First-principles data

P$_{4}$Sn$_{2}$TeZn$_{3}$ in #36 / Boltzmann equation in r²SCAN+rVV10 / relative coherence contribution to the lattice thermal conductivity at 300 K (BTE, r2SCAN): 1.00 % / mean ratio of phonon line width to phonon frequency at 300 K (DFT-BTE, r2SCAN): 0.40 %
Ni$_{5}$P$_{2}$Pr in #71 / r²SCAN / formation enthalpy: -0.70 eV per atom